Computed values

- CaCdPH (R-3m): PBEsol theoretical min. direct gap 1.620 eV
- Sn₄SiS₄Se₆ (P3m1): LDA (remark: doubtful: it includes the strain energy of another functional's geometry) E_f -0.4 eV atom⁻¹
- HfZr2TiN4 (P-6m2): r2SCAN phonon-limited in-plane resistivity ρ_ab at room temperature 36.96 μΩ-cm, 300 K lattice-scattering resistivity along c 12.16 μΩ-cm, e-ph coupling constant 0.426, electron mean free path at room temperature 7.137 nm
- SrAg2S2 (I41/amd): PET-OMAD-S (machine-learned potential) bulk modulus K 41 GPa
- MgZrIrIn (F4̄3m), -1.5% biaxial strain in the (001) plane: PET-OMat-S (machine-learned potential) cell volume per atom 18 Å³ per atom
- RuAg₃ (P6̄m2): BEEF-vdW density of states N(E) averaged over approximately E_F ± 0.2 eV 0.623 states/eV per atom, near-E_F spin polarization -25.26 %
- RuRhAl₂ (Fm3̄m), on the lattice of RuNiAl2: PBEsol density of states N(E) averaged over approximately E_F ± 0.2 eV 0.278 states/eV per atom, mean carrier speed at the Fermi energy 8.297 10⁵ m/s, direction-averaged Drude plasma frequency 6.569 eV, orientationally averaged ρλ figure of merit 10.48 10⁻¹⁶ Ω m²
- Al₇P₂As₃Sb₂ (R3m), -1.5% biaxial strain in the (10-10) plane: HSE06 cell volume per atom 23 Å³ per atom
- Ca₂FeCo₃Si₂P₂ (C2), +1.2% biaxial strain in the (001) plane: optB88-vdW density of states N(E) averaged over approximately E_F ± 0.2 eV 0.503 states/eV per atom, elastic strain energy 2.988 meV/atom, average of the two in-plane principal stresses (tension taken as positive) 2.567 GPa
- GaAsS₃Se (P1): PBEsol cell volume per atom 24 Å³ per atom
- LaAgSeS (P3m1): LDA E_f -1.3 eV atom⁻¹
- Sc₂LaCu (P4mm): PBEsol+SOC density of states N(E) averaged over approximately E_F ± 0.2 eV 1.816 states/eV per atom, largest single-site spin moment (m_max) 0.000 μ_B
- WCrN (P4/nmm): HSE12s softest optical mode frequency at q = 0 (negative if unstable) 102.4 cm-1
- ordered Mg₀.₅Hg₀.₅S (R3̄m): HSE06 theoretical bandgap energy 2.6 eV
- SmBi₂O₄Br (P4/mmm): MACE-MPA-0 (machine-learned potential) (remark: without LO-TO splitting) highest phonon wavenumber at q = 0 (without LO–TO splitting) 514 cm-1
- ordered SnSe₀.₅Te₀.₅ (Pmmn): r2SCAN E_f -0.3 eV atom⁻¹
- Ba2Sr3Pd (Immm), -0.8% biaxial strain in the (001) plane: r2SCAN (remark: without LO-TO splitting) highest phonon wavenumber at q = 0 (without LO–TO splitting) 141 cm-1
- LuCoPO (P4/nmm), +1.5% biaxial strain in the (001) plane: HSE06 theoretical bandgap energy 0.0 eV
- MgCd2HgS4 (Pm): RS-DDH theoretical bandgap energy 2.4 eV
- LaRu₂Ge₂ (I4/mmm): PBEsol density of states N(E) averaged over approximately E_F ± 0.2 eV 0.470 states/eV per atom, direction-averaged Drude plasma frequency 4.145 eV, ab-plane unscreened plasma frequency 3.255 eV, c-axis Drude plasma frequency 5.509 eV, orientationally averaged ρλ figure of merit 16.10 10⁻¹⁶ Ω m², product of resistivity and electron mean free path in the ab plane 24.93 10⁻¹⁶ Ω m²
- Y₄GaSi₃ (Cm): PET-OMat-S (machine-learned potential) bulk modulus K 82 GPa
- Pt2AgGa (I4/mmm): HSE06 softest optical mode frequency at q = 0 (negative if unstable) 95.89 cm-1
- Al₃GaS₄F₄ (P3m1): rVV10 bulk modulus K 36 GPa
- LaPtO₄ (P1̄), on the lattice of LaNiO4: PBEsol density of states N(E) averaged over approximately E_F ± 0.2 eV 0.567 states/eV per atom